Computed values

Task: estimate the HSE06 hybrid DFT result for ordered WSe₁.₅Te₀.₅ in P3m1, no. 156.
Answer: calculated band-gap energy 1.31 eV

Q: What does r2SCAN meta-GGA give for rutile TiO2 in P42/mnm?
A: The calculated band-gap energy is 2.21 eV.
In the lab, TiO2 (P42/mnm) shows a band gap of 3.0 eV (rutile, bulk).

Q: What does DFT (PBEsol) give for BaPbTi2O6 in Imm2?
A: The calculated band-gap energy is 2.49 eV.

Q: What does BLYP give for YCo2Si2 in I4/mmm?
A: The calculated band-gap energy is 0.00 eV.

Task: estimate the HSE06 hybrid DFT result for ordered W₀.₅Mo₀.₅SeTe in P3m1, no. 156.
Answer: calculated band-gap energy 1.02 eV

Q: What does DFT-LDA give for ordered Cd₀.₅Zn₀.₅Sn₂O₅ in Amm2, no. 38 (-1% biaxial strain in the (010) plane)?
A: The calculated band-gap energy is 0.80 eV.

Q: What does DFT (PBE) give for Ge5Si3 in P3m1 (at 4 GPa)?
A: The calculated band-gap energy is 0.19 eV.

Task: estimate the r2SCAN meta-GGA result for ordered Sc₀.₅Ga₀.₅N in P3m1, no. 156 (on the lattice of ScInN2).
Answer: calculated band-gap energy 1.73 eV

Task: estimate the GFN1-xTB (tight binding) result for Si₈C₇Ge in P3m1, no. 156.
Answer: calculated band-gap energy 0.00 eV

Q: What does LAK give for ZrP2 in P6/mmm?
A: The calculated band-gap energy is 0.00 eV.

Task: estimate the GW (G₀W₀@PBE) result for wurtzite ZnO in P63mc (+1.8% shear strain between [0001] and [11-20]).
Answer: calculated band-gap energy 1.61 eV
Experimentally, unstrained ZnO (P63mc) has a band gap of 3.34 eV.

Task: estimate the r2SCAN meta-GGA result for ordered Hf₀.₅Zr₀.₅O₂ in Cmmm, no. 65.
Answer: calculated band-gap energy 4.22 eV